Relaxed structures from a DFT study of Si on As's site in Ga7AlAs8 (F-43m)

They can include metastable forms and reference structures, such as a clean host or a free molecule. Learned potentials proposed many of the starting structures, and made any amorphous part.

A periodic cell (Al4As31Ga28Si, charge -1), relaxed in r2SCAN:
64
Lattice="0 11.3396 0 -11.3396 0 0 0 0 11.3396" pbc="T T T"
Ga -8.502 2.837 0
Ga -5.671 5.667 0.014
Al -0.004 5.665 0
Al -5.674 11.335 0
As -7.071 1.422 1.407
As -1.416 1.423 1.412
As -4.256 4.23 1.42
As -9.917 4.268 1.407
As -7.107 7.083 1.42
As -1.416 7.088 1.418
As -9.917 9.922 1.411
As -4.252 9.921 1.416
Ga -8.503 0.018 2.825
Ga -2.832 0.002 2.833
Ga -11.32 2.836 2.826
Ga -2.848 5.67 2.831
Ga -11.335 8.506 2.834
Ga -5.669 8.492 2.832
Ga -5.721 2.873 2.879
Ga -8.463 5.618 2.878
As -4.252 1.419 4.234
Si -7.065 4.274 4.242
As -1.411 4.256 4.244
As -9.919 7.085 4.234
As -7.083 9.929 4.246
As -1.408 9.93 4.245
As -9.921 1.417 4.263
As -4.257 7.082 4.268
Ga -8.447 2.893 5.594
Al -11.336 0.003 5.662
Ga -5.664 0.013 5.669
Ga -2.838 2.837 5.659
Al -5.693 5.644 5.659
Ga -11.326 5.674 5.669
Ga -8.502 8.501 5.66
Ga -2.829 8.511 5.65
As -7.099 1.432 7.071
As -1.41 1.425 7.079
As -9.907 4.241 7.071
As -4.237 4.265 7.088
As -7.074 7.099 7.086
As -1.417 7.093 7.082
As -9.914 9.929 7.079
As -4.246 9.923 7.083
Ga -8.489 0.009 8.493
Ga -2.832 0.011 8.498
Ga -11.329 2.849 8.492
Ga -5.663 2.834 8.488
Ga -8.504 5.677 8.49
Ga -2.828 5.671 8.506
Ga -11.328 8.506 8.497
Ga -5.669 8.51 8.504
As -9.921 1.418 9.914
As -4.257 1.414 9.925
As -7.084 4.255 9.914
As -1.41 4.253 9.915
As -9.926 7.082 9.926
As -4.256 7.083 9.925
As -7.084 9.928 9.915
As -1.416 9.922 9.915
Ga -11.336 0.003 11.335
Ga -2.833 2.845 11.33
Ga -8.494 8.506 11.329
Ga -2.834 8.504 11.338

A periodic cell (Al4As31Ga28Si, charge -1), relaxed in r2SCAN:
64
Lattice="0 11.3396 0 -11.3396 0 0 0 0 11.3396" pbc="T T T"
Al -0.005 5.673 0.006
Al -5.669 11.337 0.006
As -7.091 1.419 1.417
As -1.406 1.421 1.415
As -9.922 4.251 1.417
As -4.25 4.256 1.415
As -7.085 7.091 1.415
As -1.429 7.097 1.407
As -9.92 9.935 1.415
As -4.246 9.913 1.408
Ga -8.508 0.001 2.838
Ga -2.837 0.004 2.823
Ga -5.667 2.834 2.83
Ga -0.001 2.834 2.837
Ga -8.506 5.673 2.831
Ga -2.826 5.681 2.829
Ga -11.337 8.504 2.822
Ga -5.66 8.514 2.83
As -7.089 4.251 4.25
As -1.42 4.254 4.249
As -7.087 9.92 4.249
As -1.418 9.923 4.247
As -9.938 1.404 4.264
As -4.256 1.414 4.256
As -9.926 7.086 4.256
As -4.26 7.08 4.256
Ga -8.51 2.831 5.666
Ga -2.828 2.835 5.668
Al -5.675 5.666 5.674
Ga -0.006 5.666 5.671
Ga -8.506 8.513 5.669
Ga -2.837 8.504 5.671
Ga -5.675 11.334 5.672
Al -0.012 11.329 5.691
As -7.093 1.415 7.091
As -1.439 1.413 7.091
As -9.926 4.248 7.092
As -4.252 4.251 7.085
As -7.089 7.089 7.085
As -1.406 7.091 7.086
As -9.929 9.902 7.092
As -4.248 9.936 7.086
Ga -5.668 2.833 8.508
Ga -0.004 2.819 8.506
Ga -8.507 5.674 8.508
Ga -2.837 5.681 8.501
Ga -5.659 8.504 8.5
Ga -8.522 11.337 8.506
Ga -0.043 8.54 8.552
Ga -2.8 11.3 8.553
As -9.932 1.408 9.944
As -4.262 1.411 9.918
As -7.088 4.253 9.92
As -1.418 4.255 9.919
As -9.931 7.079 9.918
As -4.249 7.092 9.935
As -7.086 9.923 9.919
Si -1.409 9.932 9.91
Ga -8.506 2.835 11.33
Ga -2.837 2.827 11.333
Ga -5.668 5.673 11.33
Ga -8.515 8.504 11.333
Ga -2.784 8.56 11.284
Ga -0.049 11.291 11.304

A periodic cell (Al8As63Ga56Si, charge -1), relaxed in r2SCAN:
128
Lattice="-11.3396 0 11.3396 0 11.3396 11.3396 -11.3396 11.3396 0" pbc="T T T"
As -1.42 1.417 1.416
As -4.253 4.254 1.42
As -7.084 7.086 1.419
As -9.922 9.919 1.417
Ga -11.342 8.505 2.842
Ga -14.174 11.337 2.842
As -4.255 1.418 4.255
As -7.087 4.252 4.254
As -1.42 4.253 4.252
As -9.92 7.084 4.255
As -4.256 7.085 4.253
As -12.756 9.924 4.261
As -7.088 9.919 4.252
As -9.926 12.756 4.254
Ga -11.348 5.673 5.675
Al -5.668 5.669 5.669
Ga 0.001 5.669 5.668
Ga -14.175 8.504 5.685
Ga -8.508 8.512 5.676
Ga -17.006 11.33 5.674
Al -11.337 11.341 5.682
Ga -5.671 11.34 5.669
Ga -14.167 14.171 5.675
Ga -8.505 14.175 5.669
As -7.084 1.418 7.086
As -9.92 4.255 7.087
As -4.255 4.252 7.085
As -12.741 7.092 7.093
As -7.086 7.083 7.082
As -1.42 7.087 7.087
As -15.588 9.937 7.093
As -9.927 9.911 7.088
As -4.252 9.919 7.088
As -12.767 12.753 7.086
As -7.087 12.756 7.089
As -9.924 15.592 7.09
Ga -11.343 2.841 8.505
Ga -14.176 5.684 8.503
Ga -8.507 5.677 8.512
Ga -16.997 8.503 8.503
Ga -5.679 8.506 8.506
Ga -19.838 11.337 8.505
Ga -8.521 11.34 8.503
Ga -17.002 14.17 8.513
Ga -11.34 14.159 8.503
Ga -14.173 17 8.506
Ga -11.383 8.555 8.553
Ga -14.124 11.296 8.553
As -9.922 1.418 9.919
As -12.755 4.263 9.923
As -7.088 4.253 9.918
As -15.589 7.092 9.937
As -9.928 7.088 9.91
As -4.254 7.087 9.921
As -18.417 9.926 9.924
Si -12.758 9.923 9.923
As -7.094 9.924 9.923
As -1.418 9.922 9.922
As -15.591 12.75 9.911
As -9.926 12.755 9.937
As -4.254 12.756 9.927
As -12.756 15.586 9.925
As -7.087 15.593 9.923
As -9.925 18.426 9.927
Ga -11.337 0.001 11.34
Ga -14.173 2.842 11.336
Ga -8.504 2.838 11.342
Ga -17.006 5.673 11.331
Al -11.337 5.684 11.342
Ga -5.672 5.668 11.341
Ga -19.836 8.506 11.336
Ga -8.522 8.503 11.338
Ga -14.126 8.553 11.295
Al -16.997 11.343 11.343
Ga -11.386 11.291 11.291
Al -5.676 11.338 11.338
Ga -14.176 14.158 11.339
Ga -8.507 14.171 11.334
Al -11.341 17.003 11.339
Ga -14.176 19.843 11.343
As -9.925 4.255 12.755
As -12.769 7.088 12.752
As -7.087 7.091 12.754
As -15.59 9.911 12.752
As -9.925 9.937 12.755
As -4.254 9.926 12.756
As -18.426 12.756 12.755
As -12.742 12.752 12.752
As -7.087 12.756 12.756
As -15.589 15.592 12.755
As -9.923 15.59 12.757
As -12.753 18.425 12.755
Ga -11.338 2.837 14.175
Ga -14.167 5.676 14.171
Ga -8.505 5.671 14.173
Ga -17.003 8.513 14.17
Ga -11.341 8.503 14.159
Ga -19.843 11.343 14.176
Ga -14.177 11.341 14.158
Ga -8.508 11.334 14.171
Ga -17.01 14.176 14.174
Ga -11.346 14.171 14.171
Ga -5.671 14.173 14.173
Ga -14.175 17.011 14.177
Ga -8.505 17.007 14.172
Ga -17.009 19.844 14.176
As -9.924 7.09 15.592
As -12.757 9.925 15.584
As -7.087 9.924 15.592
As -15.591 12.757 15.592
As -9.924 12.757 15.591
As -18.427 15.594 15.592
As -12.754 15.593 15.592
As -15.592 18.429 15.595
Ga -14.172 8.506 17
Al -11.341 11.338 17.002
Ga -14.176 14.178 17.01
Ga -8.506 14.172 17.008
Al -17.009 17.01 17.008
Ga -19.843 19.843 17.01
As -9.923 9.927 18.425
As -12.753 12.756 18.423
As -15.593 15.596 18.426
As -18.424 18.426 18.425
Ga -11.336 8.504 19.842
Ga -14.175 11.344 19.842
Ga -17.007 14.177 19.843
Ga -19.843 17.012 19.844

A periodic cell (Al4As31Ga28Si, net moment 1 μB), relaxed in HSE06 with forces of up to 0.12 eV/Å left:
64
Lattice="0 11.3396 0 -11.3396 0 0 0 0 11.3396" pbc="T T T"
Al -0.005 5.674 0.007
Al -5.668 11.335 0.006
As -7.092 1.417 1.414
As -1.419 1.413 1.409
As -9.924 4.249 1.415
As -4.253 4.254 1.418
As -7.086 7.088 1.416
As -1.431 7.092 1.408
As -9.928 9.923 1.409
As -4.249 9.909 1.408
Ga -8.505 0.01 2.836
Ga -11.331 2.836 2.836
Ga -5.667 2.838 2.834
Ga -8.503 5.675 2.833
Ga -2.826 5.685 2.833
Ga -5.657 8.516 2.833
Ga -0.003 8.503 2.826
Ga -2.838 11.337 2.826
As -7.092 4.251 4.249
As -1.425 4.25 4.245
As -7.091 9.916 4.246
As -1.419 9.921 4.247
As -9.942 1.399 4.26
As -4.257 1.412 4.252
As -9.929 7.083 4.252
As -4.261 7.08 4.257
Ga -5.67 0.003 5.675
Ga -8.507 2.833 5.664
Ga -2.829 2.838 5.67
Al -5.672 5.669 5.676
Ga 0.001 5.671 5.675
Ga -8.503 8.512 5.67
Ga -2.831 8.51 5.673
Al -0.012 11.329 5.692
As -7.096 1.414 7.088
As -1.44 1.413 7.088
As -9.926 4.245 7.087
As -4.253 4.251 7.085
As -7.09 7.088 7.085
As -1.412 7.091 7.09
As -9.928 9.901 7.088
As -4.249 9.93 7.09
Ga -5.668 2.84 8.506
Ga -0.004 2.824 8.503
Ga -8.502 5.673 8.506
Ga -2.834 5.681 8.506
Ga -5.66 8.506 8.505
Ga -8.518 11.337 8.504
Ga -0.019 8.543 8.559
Ga -2.798 11.323 8.558
As -9.934 1.407 9.935
As -4.27 1.414 9.916
As -7.09 4.252 9.918
As -1.417 4.252 9.917
As -9.928 7.071 9.916
As -4.253 7.088 9.932
As -7.09 9.922 9.916
Si -1.423 9.919 9.905
Ga -8.503 2.839 11.334
Ga -2.839 2.835 11.332
Ga -5.667 5.673 11.335
Ga -8.507 8.502 11.332
Ga -2.788 8.554 11.293
Ga -0.033 11.309 11.307

A periodic cell (Al4As31Ga28Si, charge -1), relaxed in DD-RSH-CAM:
64
Lattice="0 11.3396 0 -11.3396 0 0 0 0 11.3396" pbc="T T T"
Al -0.004 5.673 0.006
Al -5.668 11.337 0.006
As -7.086 1.413 1.412
As -1.405 1.421 1.415
As -9.928 4.255 1.412
As -4.25 4.257 1.414
As -7.085 7.091 1.415
As -1.425 7.091 1.402
As -9.92 9.936 1.415
As -4.252 9.917 1.404
Ga -8.508 0.001 2.839
Ga -2.837 0.003 2.822
Ga -5.667 2.834 2.83
Ga -0.001 2.833 2.838
Ga -8.506 5.673 2.831
Ga -2.827 5.681 2.83
Ga -11.338 8.504 2.822
Ga -5.661 8.513 2.831
As -1.42 4.255 4.249
As -7.087 9.921 4.249
As -9.941 1.4 4.268
As -4.255 1.415 4.255
As -7.084 4.256 4.256
As -9.924 7.087 4.254
As -4.263 7.077 4.26
As -1.414 9.927 4.253
Ga -8.511 2.83 5.667
Ga -2.828 2.835 5.669
Al -5.675 5.666 5.674
Ga -0.006 5.667 5.671
Ga -8.506 8.513 5.67
Ga -2.838 8.503 5.671
Ga -5.675 11.334 5.671
Al -0.011 11.33 5.69
As -7.093 1.415 7.091
As -1.434 1.407 7.086
As -9.926 4.249 7.091
As -4.258 4.256 7.081
As -7.084 7.083 7.081
As -1.405 7.091 7.085
As -9.935 9.907 7.087
As -4.249 9.937 7.086
Ga -5.668 2.833 8.509
Ga -0.005 2.819 8.506
Ga -8.508 5.673 8.509
Ga -2.837 5.68 8.5
Ga -5.66 8.504 8.5
Ga -8.522 11.336 8.506
Ga -0.044 8.539 8.553
Ga -2.801 11.299 8.554
As -9.931 1.409 9.943
As -4.265 1.407 9.921
As -7.087 4.254 9.92
As -1.414 4.26 9.925
As -9.934 7.076 9.921
As -4.248 7.093 9.934
As -7.081 9.927 9.925
Si -1.408 9.932 9.909
Ga -8.506 2.835 11.331
Ga -2.838 2.826 11.334
Ga -5.668 5.673 11.33
Ga -8.515 8.503 11.334
Ga -2.784 8.561 11.285
Ga -0.049 11.291 11.304

A periodic cell (Al4As31Ga28Si, net moment 1 μB), relaxed in DD-RSH-CAM with forces of up to 0.16 eV/Å left:
64
Lattice="0 11.3396 0 -11.3396 0 0 0 0 11.3396" pbc="T T T"
Al -0.005 5.675 0.007
Al -5.667 11.335 0.006
As -7.087 1.411 1.41
As -1.419 1.413 1.409
As -9.93 4.254 1.41
As -4.253 4.254 1.417
As -7.085 7.088 1.416
As -1.427 7.086 1.403
As -9.928 9.923 1.408
As -4.255 9.914 1.403
Ga -8.506 0.009 2.837
Ga -11.332 2.835 2.837
Ga -5.668 2.838 2.834
Ga -8.502 5.674 2.833
Ga -2.827 5.684 2.834
Ga -5.657 8.515 2.834
Ga -0.004 8.503 2.826
Ga -2.838 11.336 2.826
As -1.424 4.251 4.245
As -7.09 9.917 4.246
As -9.945 1.396 4.264
As -4.256 1.413 4.25
As -7.087 4.255 4.256
As -9.928 7.084 4.251
As -4.265 7.077 4.261
As -1.414 9.926 4.253
Ga -5.669 0.004 5.675
Ga -8.508 2.832 5.665
Ga -2.829 2.838 5.671
Ga -11.338 5.671 5.675
Al -5.672 5.67 5.676
Ga -8.503 8.512 5.671
Ga -2.832 8.509 5.673
Al -0.012 11.329 5.692
As -7.096 1.414 7.087
As -1.435 1.407 7.083
As -9.926 4.245 7.086
As -4.259 4.256 7.08
As -7.086 7.082 7.08
As -1.412 7.092 7.089
As -9.934 9.905 7.083
As -4.25 9.93 7.089
Ga -5.669 2.839 8.507
Ga -0.005 2.824 8.503
Ga -8.502 5.672 8.507
Ga -2.834 5.68 8.505
Ga -5.661 8.506 8.505
Ga -8.518 11.336 8.504
Ga -0.02 8.542 8.559
Ga -2.799 11.323 8.559
As -9.933 1.409 9.934
As -4.274 1.41 9.92
As -7.089 4.252 9.918
As -1.413 4.256 9.923
As -9.931 7.068 9.919
As -4.252 7.089 9.931
As -7.085 9.926 9.922
Si -1.422 9.92 9.905
Ga -8.502 2.839 11.335
Ga -2.839 2.834 11.333
Ga -5.667 5.673 11.335
Ga -8.507 8.502 11.333
Ga -2.787 8.554 11.294
Ga -0.033 11.309 11.307

A periodic cell (Al4As31Ga28Si, charge -1), relaxed in HSE06:
64
Lattice="0 11.3396 0 -11.3396 0 0 0 0 11.3396" pbc="T T T"
Al -0.005 5.673 0.006
Al -5.669 11.337 0.006
As -7.091 1.419 1.417
As -1.406 1.421 1.415
As -9.922 4.251 1.417
As -4.25 4.256 1.415
As -7.085 7.091 1.415
As -1.429 7.097 1.407
As -9.92 9.935 1.415
As -4.246 9.913 1.408
Ga -8.508 0.001 2.838
Ga -2.837 0.004 2.823
Ga -5.667 2.834 2.83
Ga -0.001 2.834 2.837
Ga -8.506 5.673 2.831
Ga -2.826 5.681 2.829
Ga -11.337 8.504 2.822
Ga -5.66 8.514 2.83
As -7.089 4.251 4.25
As -1.42 4.254 4.249
As -7.087 9.92 4.249
As -1.418 9.923 4.247
As -9.938 1.404 4.264
As -4.256 1.414 4.256
As -9.926 7.086 4.256
As -4.26 7.08 4.256
Ga -8.51 2.831 5.666
Ga -2.828 2.835 5.668
Al -5.675 5.666 5.674
Ga -0.006 5.666 5.671
Ga -8.506 8.513 5.669
Ga -2.837 8.504 5.671
Ga -5.675 11.334 5.672
Al -0.012 11.329 5.691
As -7.093 1.415 7.091
As -1.439 1.413 7.091
As -9.926 4.248 7.092
As -4.252 4.251 7.085
As -7.089 7.089 7.085
As -1.406 7.091 7.086
As -9.929 9.902 7.092
As -4.248 9.936 7.086
Ga -5.668 2.833 8.508
Ga -0.004 2.819 8.506
Ga -8.507 5.674 8.508
Ga -2.837 5.681 8.501
Ga -5.659 8.504 8.5
Ga -8.522 11.337 8.506
Ga -0.043 8.54 8.552
Ga -2.8 11.3 8.553
As -9.932 1.408 9.944
As -4.262 1.411 9.918
As -7.088 4.253 9.92
As -1.418 4.255 9.919
As -9.931 7.079 9.918
As -4.249 7.092 9.935
As -7.086 9.923 9.919
Si -1.409 9.932 9.91
Ga -8.506 2.835 11.33
Ga -2.837 2.827 11.333
Ga -5.668 5.673 11.33
Ga -8.515 8.504 11.333
Ga -2.784 8.56 11.284
Ga -0.049 11.291 11.304

A periodic cell (Al4As31Ga28Si, atomic moments summing to 0.6 μB), relaxed in HSE06 with forces of up to 0.13 eV/Å left:
64
Lattice="0 11.3396 0 -11.3396 0 0 0 0 11.3396" pbc="T T T"
Al -0.005 5.674 0.007
Al -5.668 11.335 0.006
As -7.092 1.417 1.414
As -1.419 1.413 1.409
As -9.924 4.249 1.415
As -4.253 4.254 1.418
As -7.086 7.088 1.416
As -1.431 7.092 1.408
As -9.928 9.923 1.409
As -4.249 9.909 1.408
Ga -8.505 0.01 2.836
Ga -11.331 2.836 2.836
Ga -5.667 2.838 2.834
Ga -8.503 5.675 2.833
Ga -2.826 5.685 2.833
Ga -5.657 8.516 2.833
Ga -0.003 8.503 2.826
Ga -2.838 11.337 2.826
As -7.092 4.251 4.249
As -1.425 4.25 4.245
As -7.091 9.916 4.246
As -1.419 9.921 4.247
As -9.942 1.399 4.26
As -4.257 1.412 4.252
As -9.929 7.083 4.252
As -4.261 7.08 4.257
Ga -5.67 0.003 5.675
Ga -8.507 2.833 5.664
Ga -2.829 2.838 5.67
Al -5.672 5.669 5.676
Ga 0.001 5.671 5.675
Ga -8.503 8.512 5.67
Ga -2.831 8.51 5.673
Al -0.012 11.329 5.692
As -7.096 1.414 7.088
As -1.44 1.413 7.088
As -9.926 4.245 7.087
As -4.253 4.251 7.085
As -7.09 7.088 7.085
As -1.412 7.091 7.09
As -9.928 9.901 7.088
As -4.249 9.93 7.09
Ga -5.668 2.84 8.506
Ga -0.004 2.824 8.503
Ga -8.502 5.673 8.506
Ga -2.834 5.681 8.506
Ga -5.66 8.506 8.505
Ga -8.518 11.337 8.504
Ga -0.019 8.543 8.559
Ga -2.798 11.323 8.558
As -9.934 1.407 9.935
As -4.27 1.414 9.916
As -7.09 4.252 9.918
As -1.417 4.252 9.917
As -9.928 7.071 9.916
As -4.253 7.088 9.932
As -7.09 9.922 9.916
Si -1.423 9.919 9.905
Ga -8.503 2.839 11.334
Ga -2.839 2.835 11.332
Ga -5.667 5.673 11.335
Ga -8.507 8.502 11.332
Ga -2.788 8.554 11.293
Ga -0.033 11.309 11.307

A periodic cell (Al4As31Ga28Si, charge -1), relaxed in DD-RSH-CAM:
64
Lattice="0 11.3396 0 -11.3396 0 0 0 0 11.3396" pbc="T T T"
Ga -8.446 2.893 0
Al -0.085 5.612 0.056
Al -5.73 11.257 0.055
As -7.109 1.404 1.436
As -1.375 1.445 1.391
As -9.937 4.231 1.433
As -4.243 4.282 1.38
As -7.059 7.096 1.381
As -1.466 7.075 1.449
As -4.267 9.875 1.447
As -9.895 9.966 1.39
Ga -2.775 -0.001 2.756
Ga -5.666 2.888 2.767
Ga -8.455 5.673 2.766
Ga -0.001 8.567 2.756
Ga -8.563 0.005 2.899
Ga -11.335 2.78 2.899
Ga -2.902 5.671 2.899
Ga -5.669 8.439 2.898
As -4.204 1.462 4.195
As -7.129 4.213 4.247
As -1.388 4.289 4.24
As -9.88 7.138 4.195
As -1.462 9.879 4.246
As -7.051 9.954 4.239
As -10.007 1.334 4.326
As -4.351 6.99 4.336
Ga -5.634 0.025 5.643
Ga -11.316 5.707 5.644
Ga -8.576 2.764 5.668
Ga -2.782 2.901 5.658
Al -5.763 5.581 5.747
Ga -2.912 8.429 5.673
Ga -8.44 8.562 5.657
Al -0.083 11.26 5.721
As -7.052 1.434 7.054
As -1.426 1.441 7.077
As -4.259 4.222 7.116
As -9.908 4.288 7.054
As -7.12 7.085 7.117
As -1.355 7.136 7.069
As -9.9 9.917 7.076
As -4.205 9.987 7.069
Ga -8.445 0.01 8.441
Ga -11.332 2.896 8.442
Ga -2.765 5.684 8.433
Ga -5.656 8.577 8.434
Ga -5.665 2.768 8.578
Ga -8.574 5.675 8.577
Ga -0.002 8.604 8.589
Ga -2.735 11.338 8.59
As -9.865 1.476 9.877
As -1.456 4.216 9.921
As -7.061 4.28 9.913
As -4.206 7.135 9.873
As -7.126 9.885 9.92
As -4.313 1.314 9.964
As -10.026 7.027 9.964
Si -1.367 9.973 9.957
Ga -11.319 0.021 11.295
Ga -2.911 2.755 11.331
Ga -5.639 5.701 11.298
Ga -8.585 8.429 11.331
Ga -2.752 8.587 11.316

A periodic cell (Al4As31Ga28Si, atomic moments summing to 0.6 μB), relaxed in DD-RSH-CAM with forces of up to 0.20 eV/Å left:
64
Lattice="0 11.3396 0 -11.3396 0 0 0 0 11.3396" pbc="T T T"
Ga -8.435 2.906 0
Al -0.081 5.617 0.057
Al -5.726 11.262 0.057
As -7.115 1.403 1.434
As -1.388 1.436 1.383
As -9.939 4.227 1.433
As -4.241 4.284 1.381
As -7.058 7.1 1.382
As -9.904 9.952 1.383
As -1.463 7.072 1.454
As -4.271 9.878 1.452
Ga -2.774 0.004 2.765
Ga -5.666 2.899 2.767
Ga -8.441 5.673 2.767
Ga -11.336 8.567 2.767
Ga -8.56 0.006 2.899
Ga -11.335 2.783 2.899
Ga -2.903 5.674 2.901
Ga -5.665 8.438 2.901
As -4.21 1.464 4.195
As -7.13 4.211 4.248
As -1.396 4.289 4.239
As -9.876 7.13 4.195
As -7.051 9.947 4.237
As -1.458 9.884 4.246
As -10.008 1.334 4.317
As -4.35 6.991 4.337
Ga -5.633 0.031 5.645
Ga -11.31 5.707 5.645
Ga -8.575 2.766 5.667
Ga -2.776 2.905 5.663
Al -5.756 5.586 5.748
Ga -2.907 8.433 5.665
Ga -8.436 8.567 5.661
Al -0.078 11.265 5.722
As -7.054 1.437 7.051
As -1.427 1.436 7.081
As -4.262 4.221 7.115
As -9.905 4.288 7.051
As -7.122 7.081 7.114
As -1.368 7.131 7.064
As -9.906 9.915 7.079
As -4.21 9.974 7.064
Ga -8.438 0.01 8.44
Ga -11.331 2.904 8.441
Ga -2.761 5.68 8.436
Ga -5.661 8.579 8.436
Ga -2.748 0.005 8.587
Ga -5.661 2.768 8.576
Ga -8.572 5.679 8.577
Ga -11.334 8.593 8.586
As -9.874 1.467 9.874
As -1.453 4.216 9.921
As -7.056 4.285 9.903
As -4.213 7.128 9.865
As -7.126 9.888 9.921
Si -1.394 9.946 9.944
As -4.314 1.318 9.965
As -10.023 7.027 9.965
Ga -11.309 0.029 11.302
Ga -2.91 2.763 11.33
Ga -5.64 5.701 11.307
Ga -8.577 8.43 11.33
Ga -2.762 8.578 11.333
